Cu₃AuInSb in R3m by PET-MAD-S 1.6 (machine-learned potential) (remark: doubtful: the cell and its end members may not have kept one structure) => energy of mixing from Cu4InSb and Au4InSb in the F-43m structure -18.62 meV/atom